DFT results

With r²SCAN+U+rVV10 shifted to the HSE06 gap, we obtain for Hg3VO2F6 (C2/m) a calculated energy difference ΔE (absorption onset minus band gap) of 0.33 eV, a direct optical absorption onset E_onset at 10 μm⁻¹ of 4.08 eV, a 589 nm absorption coefficient due to k-conserving transitions of 0.00 per μm and an ideal solar conversion efficiency of a 0.5 micron thick PV cell without phonon-assisted absorption of 4.1 %. Calculations on TlOBr (Pmmn) with r²SCAN+rVV10 yield a thallium 6s occupation number per atom of 0.9, an occupied Tl 6s band center relative to the valence band maximum of -5.11 eV, a thallium 6p occupation number per atom of 0.8, an occupied Tl 6p band center relative to the valence band maximum of -2.38 eV, a bromine 4p occupation number per atom of 5.2 and an occupied Br 4p band center relative to the valence band maximum of -1.23 eV. With DFT (r2SCAN), we obtain for Ba2PdIn3 (Cm) an elastic constant C46 of 5.5 GPa. Calculations on Sc2MnGeC (P4/mmm) with DFT (r2SCAN) yield a heat of formation of -0.68 eV per atom.